MgHg2ZnSeTe3 (Cm); r2SCAN; density 6.275 g/cc; average nearest-neighbor distance 2.651 Å; unit-cell edge length a 14.83 Å; b 4.478 Å; cell length c 7.706 Å; β angle of the conventional unit cell 99.91 deg
ZnAl2GeN4 (Pm); HSE06; density 4.723 g/cc; average nearest-neighbor distance 1.864 Å; unit-cell edge length a 5.084 Å; b 3.117 Å; cell length c 5.503 Å; β angle of the conventional unit cell 90.04 deg
AgScMnCl6 (P312); PBEsol; single-crystal elastic constant C33 46.76 GPa; single-crystal elastic constant C44 8.52 GPa; largest atomic spin magnetic moment 4.401 μ_B; Voigt-Reuss-Hill Poisson ratio ν_VRH 0.362; speed of sound (longitudinal, polycrystalline) 3.965 km/s; polycrystalline shear wave velocity 1.841 km/s
Ag2CdSiSe3Te (Cm), biaxial ε_∥ = +3%, (100) plane; PBEsol; lowest ω_opt(Γ) (< 0 if imaginary) 27.35 cm-1